First-principles data

With PET-OMat-S (machine-learned potential), we obtain for Ti₃NbCo₈ in P4̄m2, tetragonal a ΔE_f of -0.27 eV per atom. Calculations on SnAs₂Se₄ in I4̄m2, tetragonal with PET-OMat-S (machine-learned potential) yield a ΔE_f of -0.08 eV per atom. With PBE+U, we obtain for Gd3Ru8B2C4 in Fmmm a ΔE_f of -0.20 eV per atom. With LDA, we obtain for CoNi in P4/nmm, tetragonal (remark: doubtful: it includes the strain energy of another functional's geometry) a ΔE_f of 0.01 eV per atom. With PBE, we obtain for SnC₂O₆ in C222, orthorhombic a ΔE_f of -0.77 eV per atom. As measured, TlCl (Pm-3m) has a formation enthalpy of -204.9 kJ/mol (298 K). Calculations on TlCl in Cmcm with PBE yield a ΔE_f of -1.02 eV per atom. Calculations on Co₃Cu₃Sn₂ in R3̄m, rhombohedral with r2SCAN (remark: doubtful: it includes the strain energy of another functional's geometry) yield a ΔE_f of 0.15 eV per atom. With SevenNet-0 (machine-learned potential), we obtain for Ge₇Si in P3m1, trigonal a ΔE_f of 0.00 eV per atom. Calculations on CoNi₂B₃ in C2/m, monoclinic with PBEsol yield a ΔE_f of -0.36 eV per atom. Calculations on Sr₂TiPbO₆ in I4/m, tetragonal with MACE-MPA-0 (machine-learned potential) yield a ΔE_f of -2.55 eV per atom. With PBEsol, we obtain for Cd2OS in P3m1 a ΔE_f of -0.74 eV per atom. Calculations on Sc₂Cl₃Br₃ in Pm, monoclinic with PBEsol yield a ΔE_f of -1.97 eV per atom. Calculations on In₂Al₂PSb₃ in Pmm2, orthorhombic with PBE yield a ΔE_f of -0.19 eV per atom. With PBEsol, we obtain for Ru6AgNi in P-6m2 a ΔE_f of 0.37 eV per atom. With PBEsol, we obtain for Fe₂PtCo in Pmmm, orthorhombic a ΔE_f of -0.07 eV per atom. With SevenNet-l3i5+D3(BJ) (machine-learned potential), we obtain for Y6TaNbO14 in C2/m a ΔE_f of -3.40 eV per atom. Calculations on Hf₃ZrSe₈ in P4̄m2, tetragonal with SevenNet-0 (machine-learned potential) yield a ΔE_f of -1.15 eV per atom. With MACE-MPA-0 (machine-learned potential), we obtain for Mn₃Ni in Pm3̄m, cubic a ΔE_f of -0.05 eV per atom. With MACE-MPA-0 (machine-learned potential), we obtain for Ba₄TeSe₃ in Pm3̄m, cubic a ΔE_f of -1.96 eV per atom. Calculations on Pb₅STe₄ in I4/mmm, tetragonal with r2SCAN (remark: doubtful: it includes the strain energy of another functional's geometry) yield a ΔE_f of -0.52 eV per atom. Calculations on CaGeSi in R3m, rhombohedral with PBE yield a ΔE_f of -0.42 eV per atom. With AM05, we obtain for Ti₂TaN₃ in Immm, orthorhombic a ΔE_f of -1.83 eV per atom. With PBEsol, we obtain for TiWVN3 in Imm2 a ΔE_f of -1.09 eV per atom. When HfC (Fm-3m) is measured, the formation enthalpy is -209.6 kJ/mol. Calculations on HfC in P3m1 with PBE yield a ΔE_f of 0.01 eV per atom.